Task: estimate the band alignment in G0W0 (on r2SCAN's bands) result for monoclinic K2WO4 (001) (space group #12) (remark: about 1.5 eV less on a face of like energy).
Answer: G₀W₀ minimum band-edge margin for overall water splitting at neutral pH on the lowest-energy surface 2.83 eV